DFT results

Within hybrid DFT (HSE06), the (11-20) surface plane of Ni2PdCo (P3m1, No. 156) (5.1 Å film) (remark: doubtful: the run may have ended in a false, metastable or unconverged electronic or spin state) is found to have an E_vac − E_F of 4.31 eV.
Within optPBE-vdW, the (101) surface plane of IrTaCa (P4/nmm, No. 129) (3.7 Å film) (remark: doubtful: it includes the strain energy of another functional's geometry) is found to have a surface energy γ of 1.57 J/m².
Neutral V_Hf in TiHfGe (P4/nmm, No. 129) (24-atom cell) was studied in DFT (r2SCAN), where its mean radial shift ⟨Δr⟩ of the defect's first neighbours (negative if inward) equals -0.036 Å and its largest displacement magnitude among host-lattice atoms equals 0.046 Å.
Within MS-PBEl, Sn_As in AsNbO4 (P-1, No. 2) (1 in 6) is found to have a total spin moment m_s of the cell of 1 Bohr magnetons and a max. atomic spin moment m_s of 0.361 Bohr magnetons.